First-principles data

the reaction H2* + O* → OH* + H* on W(110) was studied in rev-vdW-DF2, where its breaking H–H bond length in the transition state equals 1.17 angstrom, its H···O distance in the TS geometry (bond making) equals 1.13 angstrom, its TS imaginary mode frequency with a frozen slab (absolute value) equals 819 cm⁻¹, its transition-state net Bader charge of the adsorbate equals -1.11 e and its ZPE correction to the forward barrier equals -0.05 eV.
the reaction H2* → 2 H* on Mo(321) precovered with 10.8 F per nm² (1.11 nm² cell) was studied in rev-vdW-DF2, where its breaking H–H bond length in the transition state equals 0.99 angstrom, its TS imaginary mode frequency with a frozen slab (absolute value) equals 425 cm⁻¹, its transition-state net Bader charge of the adsorbate equals -0.24 e and its ZPE correction to the forward barrier equals -0.01 eV.
Within rev-vdW-DF2, H2(ads) → 2 H(ads) on Ir(111) with 7.8 preadsorbed F atoms per nm² (in-plane cell area 1.03 nm²) is found to have a breaking H–H bond length in the transition state of 1.13 angstrom, a TS imaginary mode frequency with a frozen slab (absolute value) of 368 cm⁻¹, a transition-state net Bader charge of the adsorbate of 0.14 e and a ZPE correction to the forward barrier of -0.07 eV.
H2* dissociation to 2 H* on acac/Rh(111) at 1.3 acac/nm² (1.57 nm² cell, acac: acetylacetonate) was studied in rev-vdW-DF2, where its breaking H–H bond length in the transition state equals 1.18 angstrom, its TS imaginary mode frequency with a frozen slab (absolute value) equals 704 cm⁻¹ and its transition-state net Bader charge of the adsorbate equals 0.00 e.